First-principles data

## Cs3Ce3MnS8 (space group R-3m)
r2SCAN+rVV10 results
site moments (Ce): 0.44 μB
site moments (Mn): 4.43 μB

## Sc₂MnRh₃ (space group P-3m1)
r2SCAN results
site moments (Sc): -0.09 μB
site moments (Mn): 4.04 μB

## CaLaMn₂O₆ (space group Pmn2₁)
r2SCAN+U results
site moments (Mn): 3.12 μB
expt.: La0.5Ca0.5MnO3 (alloy, Pnma): ordered moment = 3.08 μB (for Mn, 175 K, re-entrant ferromagnetic phase, cooled in 7 T, warmed in 3 T, neutron diffraction)

## CaPaMo₂O₈ (space group I-4)
r2SCAN+U results
site moments (Pa): 0.14 μB

## Pu3Br3Cl4 (space group I-43d)
r2SCAN+U results
site moments (Pu): 5.31 μB

## Ba₂InGe (space group Amm2)
r2SCAN results
site moments (In): 0.07 μB

## Ca₂CuTcO₆ (space group P2₁/c)
r2SCAN+U results
site moments (Cu): 0.62 μB
site moments (Tc): -0.46 μB

## Na₄Mn₃CrS₈ (space group C2/m)
r2SCAN results
site moments (Cr): -2.70 μB

## NbFe4Zn (space group F-43m)
r2SCAN results
site moments (Nb): -1.03 μB
site moments (Fe): 2.27 μB
site moments (Zn): -0.10 μB

## LiNpSn₂Cl₈ (space group P-1)
r2SCAN+U results
site moments (Np): 3.70 μB

## Y₂Ti₃Si₄ (space group P2₁/c)
r2SCAN results
site moments (Y): 0.04 μB

## Fr3Fe2Cl8 (space group C2/m)
r2SCAN+U+rVV10 results
site moments (Fe): 3.73 μB

## Cs₂RbNpF₈ (space group I-4m2)
r2SCAN+U results
site moments (Np): 1.80 μB

## Li₂CeCmMo₄O₁₆ (space group P-4)
r2SCAN+U results
site moments (Ce): 0.94 μB
site moments (Cm): 6.47 μB

## GdNiAl (space group P-62m)
r2SCAN results
site moments (Gd): 7.11 μB

## EuGaF₆ (space group Fm-3m)
r2SCAN results
site moments (Eu): 5.87 μB

## Sc₁₂MgNi₆ (space group Im-3)
r2SCAN results
site moments (Sc): 0.06 μB
site moments (Mg): 0.05 μB
site moments (Ni): 0.05 μB

## Ba4AuSe3 (space group Pm-3m)
r2SCAN+rVV10 results
site moments (Au): 0.13 μB

## Li₄BaCu₃F₁₂ (space group Im-3)
r2SCAN results
site moments (Cu): 0.76 μB
site moments (F): 0.06 μB

## K₃AcPu₂S₆ (space group C2/m)
r2SCAN+rVV10 results
site moments (Pu): 4.75 μB

## BaAg₂CuF₆ (space group P2₁/c)
r2SCAN+U results
site moments (Cu): 0.80 μB

## Rh₂HfIn (space group Fm-3m)
r2SCAN results
site moments (Rh): 0.22 μB

## CrFeZn₂ (space group P4mm)
r2SCAN results
site moments (Fe): 2.85 μB

## Fr₂PuF₆ (space group P-3m1)
r2SCAN results
site moments (Pu): 3.51 μB

## RbNpO₂(CO₃) (space group Pmn2₁)
r2SCAN+U results
site moments (Np): 1.57 μB

## Yb2GaPO6 (space group I4/m)
r2SCAN results
site moments (Yb): 0.14 μB

## KAgPuSeS2 (space group P21/m)
r2SCAN+rVV10 results
site moments (Ag): -0.04 μB
site moments (Pu): 4.16 μB
site moments (Se): -0.11 μB

## Cs₄(O₂)₆Br (space group Im-3)
r2SCAN results
site moments (O): 0.16 μB

## AgTi2S4 (space group C2/m)
r2SCAN results
site moments (Ti): 0.21 μB

## GdNiP (space group P6₃/mmc)
r2SCAN results
site moments (Ni): -0.10 μB
site moments (P): -0.05 μB

## La₂ZnRuO₆ (space group R-3)
r2SCAN results
site moments (Ru): 1.15 μB
site moments (O): 0.07 μB

## Nb₆MnAl (space group Pm-3)
r2SCAN results
site moments (Nb): -0.25 μB
site moments (Mn): 3.19 μB